Computed values

The (111) surface of HfAsSe (P4/nmm) was studied in r2SCAN+rVV10, where its workfunction equals 3.97 eV.